r²SCAN gives NbRuSr₄O₈ (Cmmm) a V/N of 14.2 Å³ per atom. r²SCAN gives GdKTe₂O₈ (Cmcm) an electron effective mass mn* (density of states) of 0.35 m₀, an effective density of states for electrons at T = 300 K of 5.2e+18 cm⁻³, an energy separation to the next conduction band of the same spin of 1.24 eV, an exchange splitting between the conduction band minima of the two spin channels of 0.08 eV, a mh of 2.3 m₀ and a valence band DOS mass of 2.2 m₀. r²SCAN+rVV10 predicts that K3LiPu2S6 (C2/m) has a magnetic moment of 0.67 μB per atom. r²SCAN predicts that AlCuPt (C2/m) has an electric field gradient Vzz at Al of 0.79 ×10²¹ V/m², a ηQ(Al) of 0.70, an unsigned quadrupole coupling constant (QCC) of Al of 2.81 MHz and a highest ν_NQR(Al) of 0.780 MHz. r²SCAN+rVV10 gives Sn₂RbCsCl₆ (C2/c) a 5p orbital population per Sn atom (occupied states) of 1.5, a 3p orbital population per Cl atom (occupied states) of 5.5 and a barycentre of the filled part of the Cl 3p band referenced to the valence band edge Ev of -2.40 eV. r²SCAN+rVV10 gives Bi₄SnIn₁₅ (P4/mmm) a density of states at the Fermi energy of 0.43 per eV per atom. r²SCAN gives Sc₄Sb₂AsTe (P2/m) an electric field gradient Vzz at As of -0.51 ×10²¹ V/m², a ηQ(As) of 0.03, an unsigned quadrupole coupling constant (QCC) of As of 3.81 MHz, a highest ν_NQR(As) of 1.91 MHz, an electric field gradient Vzz at Te of -2.29 ×10²¹ V/m² and a ηQ(Te) of 0.37. r²SCAN predicts that Sc4AgS2 (Cmcm) has an E_f of -1.30 eV/atom.